DFT results

| Formula | System | Functional | Remark | φ (uncoated substrate) [eV] |
|---|---|---|---|---|
| clean Ir(111) single-crystal surface | ordered monolayer of C6H6O (R-OH → RO* + ½ H2, R = phenyl), 5.24 × 10¹⁴ molecules/cm², 2 per cell | BEEF-vdW on rev-vdW-DF2 geometries | not checked against measurements | 5.71 |
| clean Al(111) single-crystal surface | ordered monolayer of the phosphonic acid C11H26NO3P (R-PO(OH)2 → RPO3H* + ½ H2, R = 11-aminoundecyl), 4.15 × 10¹⁴ molecules/cm², 2 per cell | rev-vdW-DF2 | not checked against measurements | 4.23 |
| clean Ta(110) single-crystal surface | ordered monolayer of the thiol C7H8S (R-SH → RS* + ½ H2, R = benzyl), 5.21 × 10¹⁴ molecules/cm², 2 per cell | optB88-vdW on rev-vdW-DF2 geometries | not checked against measurements; noisy by about 0.05 eV | 4.99 |
| adsorbate-free RuO2(110) | ordered monolayer of the sulfonic acid C6H6O3S (R-SO3H → RSO3* + H*, R = phenyl, H* on a surface anion), 5.1 × 10¹⁴ molecules/cm², 2 per cell | optB88-vdW on rev-vdW-DF2 geometries | not checked against measurements; r2SCAN+rVV10's magnetism here may be an artefact; noisy by about 0.05 eV | 5.75 |
| clean Co(0001) single-crystal surface | ordered monolayer of the thiol C18H38S (R-SH → RS* + ½ H2, R = octadecyl), 4.76 × 10¹⁴ molecules/cm², 1 per cell | optB88-vdW on rev-vdW-DF2 geometries | not checked against measurements; noisy by about 0.05 eV | 5.24 |
| clean Pt(111) single-crystal surface | ordered monolayer of the phosphonic acid C18H39O3P (R-PO(OH)2 → RPO3* + H2, R = octadecyl), 5 × 10¹⁴ molecules/cm², 1 per cell | optB88-vdW on rev-vdW-DF2 geometries | not checked against measurements; noisy by about 0.05 eV | 5.99 |
| pristine Ta-terminated θ-TaN (0001) surface | ordered monolayer of the carboxylic acid C13H26O2 (R-COOH → RCOO* + ½ H2, R = dodecyl), 3.84 × 10¹⁴ molecules/cm², 2 per cell | rev-vdW-DF2 | not checked against measurements | 5.30 |
| clean Ti(0001) single-crystal surface | ordered monolayer of the carboxylic acid C7H6O2 (R-COOH → RCOO* + ½ H2, R = phenyl), 3.37 × 10¹⁴ molecules/cm², 1 per cell | optB88-vdW on rev-vdW-DF2 geometries | not checked against measurements; r2SCAN+rVV10's magnetism here may be an artefact; noisy by about 0.05 eV | 4.58 |
| adsorbate-free ZrN(100) | ordered monolayer of the amine C8H19N (R-NH2 → RNH2*, R = octyl), 4.77 × 10¹⁴ molecules/cm², 1 per cell | optB88-vdW on rev-vdW-DF2 geometries | not checked against measurements; noisy by about 0.05 eV | 2.71 |